Simulation summary

With r²SCAN, we obtain for ZnY2Pd3 (P4/mmm) (+2% biaxial strain in the (001) plane, other dimensions held) (remark: doubtful: the k-mesh, or the interpolation on it, may be too coarse) a density of states within about 0.2 eV of the Fermi level of 0.470 states/eV per atom, an energy relative to the unstrained cell of 10.48 meV/atom and a mean in-plane stress, positive in tension of 4.280 GPa.
Calculations on CoNiV2P4 (P-3m1) with vdW-DF3-opt2 yield a density of states within about 0.2 eV of the Fermi level of 0.529 states/eV per atom.
Calculations on Sc3O (R-3c) with HSE06 yield a density of states within about 0.2 eV of the Fermi level of 0.736 states/eV per atom.
With r²SCAN, we obtain for NiCuO6 (R-3) a density of states within about 0.2 eV of the Fermi level of 0.792 states/eV per atom.
With HLE17, we obtain for PtPdGe2 (Pmn21) ((001) biaxial strain, ε = -0.75%) a density of states within about 0.2 eV of the Fermi level of 0.283 states/eV per atom.
With PBEsol, we obtain for Hg2Mn2SeTe3 (P3m1) a density of states within about 0.2 eV of the Fermi level of 0.214 states/eV per atom, a spin polarisation near the Fermi level of -54.30 % and a largest spin moment on one atom of 4.255 μB.
Calculations on Fe3Co4Pt3 (P3m1) with r²SCAN yield a density of states within about 0.2 eV of the Fermi level of 0.676 states/eV per atom, a spin polarisation near the Fermi level of -56.75 % and a largest spin moment on one atom of 2.931 μB.
Calculations on TlFeSe2 (C2/m) (uniaxial strain ∥ [010]: -1%) with LDA (remark: not the ground state; doubtful) yield a density of states within about 0.2 eV of the Fermi level of 0.656 states/eV per atom.
Calculations on ordered In0.5Al0.5BP2 (P3m1) (-4.5% biaxial strain parallel to (0001), zero out-of-plane strain) with PBEsol yield a density of states within about 0.2 eV of the Fermi level of 0.263 states/eV per atom, an energy relative to the unstrained cell of 48.85 meV/atom and a mean in-plane stress, positive in tension of -10.74 GPa.
Calculations on HfTaSi (P-62m) with optPBE-vdW yield a density of states within about 0.2 eV of the Fermi level of 0.915 states/eV per atom.
Calculations on VMoB2 (Amm2) with TM yield a density of states within about 0.2 eV of the Fermi level of 0.456 states/eV per atom and a mean Fermi velocity of 4.491 10⁵ m/s.
Calculations on Ca6Zn2N (Fm-3m) with HSE06 (remark: doubtful) yield a density of states within about 0.2 eV of the Fermi level of 0.600 states/eV per atom.
With WC, we obtain for HfZrNbN3 (P3m1) a density of states within about 0.2 eV of the Fermi level of 0.339 states/eV per atom.
With PBEsol, we obtain for Nb8Cr (I4/mmm) a density of states within about 0.2 eV of the Fermi level of 1.360 states/eV per atom.
With HSE06, we obtain for ordered In0.75Ga0.25As0.75P0.25 (P4/mmm) ((001) biaxial strain, ε = -2.4%) a density of states within about 0.2 eV of the Fermi level of 0.372 states/eV per atom.
Calculations on Fe5Co2Pd (I-4m2) with r2SCAN-L yield a density of states within about 0.2 eV of the Fermi level of 0.800 states/eV per atom, a spin polarisation near the Fermi level of -68.53 % and a largest spin moment on one atom of 2.766 μB.